First-principles data

At the HSE12 level, InGaZnO4 (space group Cm) shows a strong-absorption onset (α = 10 μm⁻¹) of 5.026 eV, a reflectance (589 nm) of 9.280 %, an index of refraction at 589 nm of 1.876, an Im(ñ) at 589 nm of 0.000, an index of refraction at 193 nm of 2.032 and an Im(ñ) at 193 nm of 0.361.
According to HISS, the (001) surface of Ta3WRu2 (space group Imma) (20.1 Å film) has a theoretical band gap Eg of 0.00 eV.
According to r²SCAN, SrIrSi (100) (space group P4/nmm, tetragonal) (10.2 Å thin film) has a WF of 3.11 eV.
At the r²SCAN level, the Re_Si defect (site 1 of 2) in silica (SiO2) (space group Ibam, orthorhombic) (sublattice concentration 1/12) shows a total spin magnetic moment of the cell of 1 μ_B.
At the HSE06 level, the (110) surface of RhNi4 (space group I4/m) (11.9 Å film) (remark: doubtful: the cells may be in different spin or electronic states, so their differences needn't come from the stated change) shows a N(E) within ~0.2 eV of EF of 0.261 states/eV per atom, a spin polarization near EF of -14.85 % and a maximum local spin moment of 1.126 μ_B.
According to PBEsol, ordered Hg0.4Zn0.6Se0.4Te0.6 (11-20) (space group R3m, rhombohedral) (4.3 Å thin film) has an E_vac − E_VBM of 5.37 eV.
According to r²SCAN, the (100) surface of PdTi2Ge2 (space group P4/mbm) (12.8 Å film) has an average nearest-neighbour interatomic distance of 2.535 Å, a geometric slab thickness excluding atomic radii of 11.76 Å and a smallest interatomic separation of 2.446 Å.
According to HSE06, AcTlSe2 (space group R-3m) has a volume per atom of 34.7 Å^3/atom.
At the HSE06 level, Nb6CN2 (10-10) (space group P-31m, trigonal) (4.6 Å thin film) shows a theoretical band gap Eg of 0.00 eV.
According to optB86b-vdW, YRuSi (space group P4/nmm, tetragonal) has a N(E) within ~0.4 eV of EF of 0.649 states/eV per atom.
According to HSE06, Zr4GaSi (space group P4/mcc) has a theoretical band gap Eg of 0.00 eV.
According to r2SCAN+rVV10, the Cl_S defect (site 5 of 7) in ordered Cd0.625Zn0.375S0.875Se0.125 (space group P3m1, trigonal) (sublattice concentration 1/21) has a ΔE_sub of 1.20 eV.
At the PBEsol level, ordered ZrPdCuGa0.5Al0.5 (space group P-4m2, tetragonal) shows a N(E) within ~0.4 eV of EF of 0.438 states/eV per atom.
According to PET-OMAD-S (machine-learned potential), La4AsPTe2 (space group Pmm2, orthorhombic) has a heat of formation of -1.47 eV/atom.
At the r²SCAN level, Pt substituting for Ca in Ca2Ta2O7 (space group Fd-3m) (1 in 8) shows a total spin magnetic moment of the cell of 1.999 μ_B and a maximum local spin moment of 1.356 μ_B.
According to PET-MAD-S 1.6 (machine-learned potential), Ti3VAl2C2 (space group P-3m1) has an elastic tensor component C44 of 126.1 GPa and a ν_VRH of 0.165.
According to r²SCAN, the (11-20) surface of Sc2AsTe (space group P63/mmc) (9.8 Å film) has a WF of 3.72 eV.
At the r²SCAN level, the Ti_Y defect in YSc4Hf (space group Amm2, orthorhombic) (sublattice concentration 1/6) shows a ΔE_sub of 0.28 eV.
At the HISS level, Zn substituting for Ni in LaNiO3 (space group Imma) (1 in 8) shows a total spin magnetic moment of the cell of 6 μ_B and a maximum local spin moment of 1.599 μ_B.
According to r²SCAN, the (111) surface of Y6Al2O (space group Fm-3m) (5.5 Å film) has a N(E) within ~0.2 eV of EF of 1.119 states/eV per atom.
At the HSE06+D3 level, a sheet of Hf3S3Se2Te (space group R3) (2 layers) (remark: doubtful) shows an EA of 4.78 eV.
According to rev-vdW-DF2, WAl (110) (space group P4/nmm, tetragonal) (11.5 Å thin film) has a WF of 4.86 eV.
According to r²SCAN, ordered Ge0.5Si0.5O2 (010) (space group Cmmm, orthorhombic) (6.1 Å thin film) has a theoretical band gap Eg of 3.34 eV.
According to HSE06, FePdNi3 (001) (space group P-1, triclinic) (10.7 Å thin film) has a WF of 3.85 eV.